DFT results

We ran BEEF-vdW on rev-vdW-DF2 geometries on an ordered monolayer of the alkyne C14H26 (R-C≡CH → RCC* + ½ H2, R = dodecyl) on bare RuAl(110) (5.32 molecules per nm², 2 per cell) (remark: this kind of calculation missed its lab check; r2SCAN+rVV10's magnetism here may be an artefact; such changes were mostly too negative) and found that its work-function modification Δϕ due to the coating is -1.14 eV.

When an In atom (with a share of the trapped electrons; neighbours O at 2.11, 2.12 and 2.17 Å; nearest metal In at 2.90 Å; 3.02 Å from the defect) at interstitial H (charge -1; as a hydroxyl; nearest metals Ga at 2.4 Å, In at 2.5 Å, In at 2.8 Å, In at 3.0 Å and In at 3.6 Å) in amorphous indium gallium zinc oxide with an atomic ratio of In:Ga:Zn = 3:2:1 is calculated with r²SCAN (remark: not checked against measurements; a learned potential made the glass; it may ionize in a larger cell; metals trap two of the electrons, and in HSE06 such forms are almost never as stable as charge +1; without the cell's charged background, about 0.2 eV higher per unit of positive charge; with the core hole its sign may differ), the initial-state In 1s core-level binding energy shift relative to the In average in the defect-free film is 0.10 eV and the initial-state contribution to the In 1s binding energy shift, referenced to the same atom with no defect present is -0.14 eV.

We ran ωB97X-D3(BJ) on gaseous NbCl5(NCMe)⁻ (doublet, in loosely held pieces, anion of: (acetonitrile)pentachloroniobium) and found that its ZPE is 1.425 eV.

We ran r2SCAN+rVV10//rev-vdW-DF2 on the reaction Al(CH3CH(CH2)CH3)Cl2* → AlCl2* + CH3CH(CH2)CH3* on Al-terminated NiAl(100) (remark: the same calculation in rev-vdW-DF2 missed its lab check; the barrier may be far too high, as the top wasn't joined to the reactant; no saddle, as the path falls straight to the products) and found that its energy of the highest point on the proposed path relative to the adsorbed reactant is 0.64 eV and its energy of the highest point on the proposed path relative to the gas-phase reactant is -2.24 eV.

When an added F atom (bonded to 2 Ga at 1.90 to 1.95 Å with an angle of 142°; 0.4 Å into the GaN from the interface at the Ga face (0001) of GaN) at an N vacancy with added F (charge 0; 0.4 Å into the GaN from the interface at the Ga face (0001) of GaN) in a stack of GaN(0001) with an overlayer of Al<sub>2</sub>O<sub>3</sub> is calculated with HSE06 ΔSCF (remark: atoms' shifts narrowly missed their lab check; one small model of the interface; the glass has partly ordered), the F 1s core-level energy below the GaN valence band maximum, with one-point calibration to experiment is 683.62 eV.

We ran r2SCAN ΔSCF on r2SCAN+rVV10 geometries on an O atom (bonded to O and 3 Ti of the surface) of adsorbed atomic O on hydroxylated anatase TiO2(001), with 4.7 terminal OH per nm² (coverage 0.78 per nm²) (remark: the real surface's full reconstruction is left out; a bond of the surface opens; less sure, as electrons probably drifted into a level that the hole pulls down) and found that its BE(O 1s) relative to E<sub>vac</sub> of the surface prior to adsorption (single-line experimental calibration) is 538.38 eV, its E<sub>B</sub>(O 1s) − E<sub>B</sub>(substrate O 1s) is 2.73 eV and its final-state contribution to the O 1s core-level shift relative to the substrate peak is 0.51 eV.

When Ag substituting for Ti at the (113) twin boundary in C54 TiSi2 (one solute atom per 0.72 nm², with a the shortest axis and c the longest) is calculated with r²SCAN (remark: not checked against measurements; may depend strongly on the coverage; the fracture surfaces are metastable), the free-surface minus interface segregation energy per solute atom (Rice-Wang, negative = embrittling), with the most stable site on either fracture surface is -1.31 eV, the change in ideal work of separation per area, solute in its most stable free-surface site on either side is -0.29 J m⁻² and the ΔE<sub>seg</sub>,surf vs substitutional site in bulk TiSi<sub>2</sub>, most stable site on either fracture surface, negative if bound is -2.92 eV.

We ran r2SCAN+rVV10 on the reaction O-H* + WF6 → O-WF5* + HF (first ligand exchange) on β-Si3N4(0001) with 6.0 OH and 6.0 NH per nm² (1.50 nm² cell) (remark: not checked against measurements) and found that its energy of reaction ΔE<sub>r</sub> (reactants and products both separated) is -0.08 eV, its energy of reaction ΔE<sub>r</sub> at the most favourable site studied (reactants and products both separated) is -0.14 eV, its energy change on going from infinitely separated reactants to surface-bound products, before any desorb is -0.36 eV and its desorption energy of the gaseous byproduct is 0.28 eV.

When an interstitial carbon atom paired with a substitutional sulfur atom on the molybdenum site in Mo (molybdenum) in Im-3m (supercell: 108 sites, separation: 1.77 Å, shared host neighbors: none, Mo neighbors of C: 5) is calculated with r²SCAN, the change in relaxation volume upon pair formation is -3.4 Å3, the greatest distance moved by a host atom is 0.15 angstrom, the partial charge on carbon from Bader analysis is -1.24 e, the minimum C-Mo distance is 2.13 angstrom, the partial charge on sulfur from Bader analysis is -0.66 e and the minimum S-Mo distance is 2.40 angstrom.

We ran optB88-vdW//rev-vdW-DF2 on the reaction Rh(C2H4)2(acac)* → Rh(CH3C(O)CHC(CH2)O)(C2H4)2* + H* on Rh(111) precovered with 15.9 Si per nm² (1.57 nm² cell, acac: acetylacetonate) (remark: the same calculation in rev-vdW-DF2 missed its lab check on clean surfaces' barriers) and found that its forward barrier E<sub>a</sub>,fwd, referenced to the adsorbed reactant is 1.79 eV, its reverse barrier height, E<sub>b</sub>,rev, from products at infinite separation on the surface is 2.49 eV and its transition-state level on the energy profile, with the gas-phase reactant as zero is 0.58 eV.

When CuAl<sub>2</sub> (copper dialuminide) in I4/mcm (C16, tension ∥ [110], all other σ<sub>ij</sub> = 0) is calculated with r²SCAN (remark: the structure may change to another form before the highest stress; past the first instability in r2SCAN), the length of the most stretched Al–Al bond at 15% tensile strain is 3.120 angstrom, the length of the most stretched Al–Al bond at 17.5% tensile strain is 3.174 angstrom, the length of the most stretched Al–Al bond at 20% tensile strain is 3.249 angstrom, the length of the most stretched Al–Al bond at 22.5% tensile strain is 3.315 angstrom, the length of the most stretched Al–Al bond at 25% tensile strain is 3.357 angstrom and the length of the most stretched Al–Al bond at 26.2% tensile strain is 3.390 angstrom.

When a defect pair of a Fe interstitial and Au on a lattice site in Si (silicon) (charge 0, spin 3/2, about Cs symmetry, nucleus: Si with 4 Si at 2.34 to 2.40 Å and 1 Fe at 2.61 Å, 2.61 Å from the atom with the most spin) is calculated with HSE06 (remark: the isotropic part lacks core polarization), the ²⁹Si Fermi contact term is -7.38 MHz and the ²⁹Si dipolar hyperfine coupling T (A∥ = a<sub>iso</sub> + 2T) is 0.58 MHz.

We ran rev-vdW-DF2//r2SCAN+rVV10 on the reaction Hf* + 4 F* + NH3(g) → Hf vacancy + HfF3(NH2)(g) + HF(g) at a top Hf atom (originally bonded to 6 F) on HfF<sub>4</sub>(100) surface (1.52 nm² slab cell) (remark: r2SCAN+rVV10 missed its lab check on which materials etch) and found that its net reaction energy per atom removed is 3.84 eV.

We ran ωB97M-V//r2SCAN+rVV10 on Cl<sub>2</sub> on a-HfO<sub>2</sub> with 6.7 F per nm² (molecular adsorbate, areal density 0.84 nm⁻²) (remark: not checked against measurements; one small patch, and a learned potential made the glass; the surface is metastable, as it has a lower form) and found that its energy of adsorption, negative when adsorption is favorable is -0.59 eV.

When Al on Zr's site next to La on Zr's site in monoclinic ZrO2 in P21/c (charge -1, spin 1/2, about C1 symmetry, nucleus: O with 3 Zr at 2.05 to 2.14 Å, 4.8 Å from the atom with the most spin) is calculated with r2SCAN on HSE06 geometries (remark: this charge is never the stable one), the ¹⁷O quadrupole coupling constant is -0.40 MHz and the Voronoi atomic spin population ρ is 0.021 electrons.

We ran PBE0-D3(BJ)//ωB97X-D3(BJ) on the gas-phase dissociative electron attachment e⁻ + TiH(iPr)3 → Ti(iPr)3⁻ (rearranged) + H (remark: not checked against measurements) and found that its E<sub>th</sub> (thermochemical, 0 K) is 2.26 eV.

When decohesion at a (0001) layer of platinum atoms substituting for ruthenium in Ru (ruthenium) in P6<sub>3</sub>/mmc (Pt areal density 3.95 nm⁻², i.e. 1 per 4 in-plane primitive cells, uncharged cell, interlayer spacing 2.13 Å at the cut) is calculated with RPBE on rescaled r2SCAN geometries (remark: not checked against measurements), the Griffith work of fracture after relaxation (both fracture surfaces together) is 4.38 J m⁻².

When the etch step (*O)3Si(CH3) + Cl(g) → (*O)3Si(CH2•) + HCl(g) (Cl• taking H) on α-cristobalite SiO2(101) with 4.9 single silanols per nm² (1.63 nm² cell) is calculated with HSE06-D3(BJ)//r2SCAN+rVV10, the calculated E<sub>gap</sub> (thin slab, incl. surface states, before reaction) is 7.57 eV, the vacuum-aligned HOMO level of the starting slab is -8.83 eV, the E<sub>LUMO</sub> − E<sub>vac</sub> of the slab before reaction is -1.27 eV, the calculated energy gap E<sub>g</sub> of the thin slab with its surface states at the transition state is 2.96 eV, the calculated HOMO–LUMO gap of the thin slab after the step (including surface states, any gaseous product removed) is 4.03 eV and the highest occupied eigenvalue of the reacted slab, referenced to the vacuum level, with no gas-phase products present is -6.95 eV.

We ran rev-vdW-DF2 on cyclo-CCHCHCHCHCH adsorbed on Ir(100) and found that its nearest-neighbour C_ads–Ir_surf distance is 1.96 angstrom and its d<sub>max</sub>(C-C) within the adsorbate is 1.49 angstrom.

When the reaction 2 Mo(C6H6)2(g) + 1/2 (CH3)2NNH2(g) → Mo2N(s) + 4 C6H6(g) + CH4(g) is calculated with optB88-vdW//rev-vdW-DF2 (remark: this method missed its lab check, putting depositions too far uphill), the electronic contribution to the reaction energy is -5.19 eV, the Δ<sub>r</sub>G at 200 °C, p<sub>i</sub> = 1 bar for every gas is -7.14 eV, the Δ<sub>r</sub>G at 300 °C, p<sub>i</sub> = 1 bar for every gas is -7.53 eV and the Δ<sub>r</sub>G at 400 °C, p<sub>i</sub> = 1 bar for every gas is -7.91 eV.

When the surface reaction CF<sub>2</sub>_ads → CF_ads + F_ads on single-crystal Pt(111) is calculated with RPBE//rev-vdW-DF2, the forward barrier E<sub>a</sub>,fwd, referenced to the adsorbed reactant is 0.86 eV.

We ran HSE06+D3(BJ)//r2SCAN+rVV10 on a 2-atom ruthenium cluster adsorbed on the hydrogen-passivated 4H-SiC(0001) surface (one H per outermost Si) (lowest-energy configuration found, surface reaction allowed) (remark: the same calculation in r2SCAN+rVV10 missed its lab check; it reacts with the surface, and a lower structure may well be missing) and found that its E<sub>b</sub>/n relative to isolated adatoms (positive = attractive) is 0.55 eV.

We ran r2SCAN+rVV10 on the etch step (*Si)SiCl3 + HCl(g) → *SiH + SiCl4(g) (HCl breaking the last Si-Si back bond; once the site has reacted with 2 HCl) on Si<sub>0.5</sub>Ge<sub>0.5</sub>(100)-2×1 with one Cl saturating the dangling bond of each dimer atom (starting coordination of the Si site: 3 Cl at 2.04, 2.04, 2.04 Å + 1 Si at 2.38 Å, scissile bond 2.38 Å, A<sub>cell</sub> = 1.22 nm²) (remark: includes the strain of a crowded layer; may include the relief of strain in an etched pit; one random arrangement of the alloy) and found that its ΔZPE of reaction (isolated reactants to isolated products) is 0.04 eV.

When an O atom (bonded to 2 Ga and 2 Zn at 1.88 to 2.30 Å) in amorphous Ga-Zn-O with Ga:Zn = 1:1 (undefected host, quenched structure no. 4) is calculated with r2SCAN with semicore states (remark: such values missed their lab check; a learned potential made the glass), the ¹⁷O quadrupole coupling constant (C_Q) is -2.81 MHz.

We ran r2SCAN with semicore states on an O atom (bonded to 2 In and 1 Ga at 1.84 to 2.30 Å) in amorphous In-Ga-O with In:Ga = 3:1 (undefected host, quenched structure no. 8) (remark: such values missed their lab check; a learned potential made the glass) and found that its ¹⁷O quadrupole coupling constant (C_Q) is 5.11 MHz.

When an added N atom (bonded to 3 Si at 1.70 to 1.93 Å; 0.6 Å into the Si from the interface) at a regular Si-Si bond with added N (charge -1; 1.0 Å into the Si from the interface) in a stack of nitrided SiO2 on Si(001) is calculated with HSE06 (remark: one small model of the interface), the nitrogen partial atomic charge (IAO scheme, ground state) is -1.10 e.

We ran r²SCAN on an O atom (bonded to 4 Zn; 2.99 Å from the defect) at an O vacancy holding two H (charge +2; as one H on metal and a hydroxyl; the missing O was bonded to 4 Zn; nearest metals Zn at 1.9 Å, Zn at 2.0 Å, Zn at 2.4 Å, Zn at 2.7 Å and Zn at 3.5 Å) in amorphous Ga-Zn-O with Ga:Zn = 1:5 (remark: not checked against measurements; a learned potential made the glass; without the cell's charged background, about 0.2 eV higher per unit of positive charge; with the core hole its sign may differ) and found that its initial-state O 1s core-level binding energy shift relative to the O average in the defect-free film is 0.47 eV and its initial-state contribution to the O 1s binding energy shift, referenced to the same atom with no defect present is 0.09 eV.

We ran r2SCAN on HSE06 geometries on a defect pair of interstitial N and Ge on the Al site in AlN (aluminum nitride) (charge -1, spin 1/2, about Cs symmetry, nucleus: Al with 4 N at 1.87 to 1.89 Å, 4.94 Å from the atom with the most spin, mean of 2 alike) (remark: this charge is never the stable one) and found that its quadrupole coupling constant C<sub>Q</sub>(²⁷Al) is 2.17 MHz and its Voronoi atomic spin population ρ is 0.005 electrons.

When the second intermediate in the aqueous cleavage of the In-O bond of In(OH)2(H2O)-OSi(OH)3 (a cluster model of a silicate of In) by H2O2 (keeping its O-O bond) (3 further explicit waters, etchant at 1 mol/L, a path on which the metal first binds the new group; at this point: with the bond whole and a new group other than water on the metal) is calculated with ωB97M-V/SMD//B3LYP-D4, the WBI(In–O_leaving) is 0.40, the intrinsic atomic orbital partial charge on the central indium atom is 1.56 e and the net atomic charge of the leaving O from IAO population analysis is -1.06 e.

We ran rev-vdW-DF2 on a bilayer of GaSe-type Ga2SSe (Se-Ga-Ga-S from the bottom) on GaSe in AbbA CaaC stacking (sites lettered from the bottom, anions in capitals, strained to a common lattice) (remark: not checked against measurements) and found that its valence band maximum with respect to the top-surface vacuum level is -5.976 eV and its vacuum-aligned CBM (top-side vacuum reference) is -4.498 eV.

We ran HISS on an As vacancy in the interfacial region of pseudomorphic In<sub>0.5</sub>Ga<sub>0.5</sub>As on InP(001) (9.6 Å from interface 2 on the In<sub>0.5</sub>Ga<sub>0.5</sub>As side, at a site with 2 Ga and 2 In nearest neighbours) (remark: one site in one model; one charge is only metastable; not converged with the cell's size; the same calculation in HSE06 missed its lab check) and found that its ε(+1/-1) − E<sub>VBM</sub>, In<sub>0.5</sub>Ga<sub>0.5</sub>As is 0.97 eV, its ε(0/-1) − E<sub>VBM</sub>, In<sub>0.5</sub>Ga<sub>0.5</sub>As is 0.95 eV and its ε(-1/-2) − E<sub>VBM</sub>, In<sub>0.5</sub>Ga<sub>0.5</sub>As is 1.41 eV.

When SiH<sub>2</sub>Cl<sub>2</sub>* → SiHCl<sub>2</sub>* + H* over Si-terminated CoSi<sub>2</sub>(111) in the presence of 3.4 acetylacetonate (acac) per nm² (1.49 nm² cell, acac: acetylacetonate) is calculated with r2SCAN+rVV10//rev-vdW-DF2 (remark: the same calculation in rev-vdW-DF2 missed its lab check on clean surfaces' barriers; the layer has a lower arrangement that the search missed; the surface itself rearranges; counts from the reactant's rearranged layer; the top may be too high, as its layer is in a higher form than the reactant's), the transition-state level on the energy profile, with the gas-phase reactant as zero is 1.84 eV.